formula & symmetry & system & theory & remark & result \\
\hline
reaction Ir(Me-amd)(CO)2* → Ir(CO)2* + Me-amd* on Ir(111) precovered with 5.0 C2H5 per nm² & - & 1.61 nm² cell, Me-amd: N,N'-dimethylacetamidinate & harmonic transition-state theory on RPBE//rev-vdW-DF2 & the barrier may be far too high, as the path may not begin at the reactant's lowest pose; the saddle has no imaginary mode on a rigid slab; the saddle is mainly another motion than the bond's breaking; may be too fast, as any rise to the separated fragments isn't counted & log10 of the reactive sticking probability at 300 °C, assuming no blocking by the layer -48.2 \\
RuSi & Pm-3m & free-standing 0.87 nm diameter [111] nanowire, 24 atoms per repeat, as Ru12Si12, 300 K, current along the wire & r2SCAN meta-GGA & not checked against measurements & Sharvin conductance 6.96 G₀; ballistic Landauer conductance per cross-sectional area G/A 0.915 ×10¹⁵ S/m²; (G_bal/A)/(G_bal/A)_bulk 2.10; (σ/τ)/(σ/τ)_bulk at equal constant τ 0.804 \\